With r2SCAN+rVV10, we obtain for one Mn atom on free-standing graphene with a 21.8° tilt boundary of pentagons and heptagons (where it lands) (remark: the spin state depends on the k-mesh) a Hirshfeld moment of Mn of 5.55 μB and a net spin moment of 5.03 μB.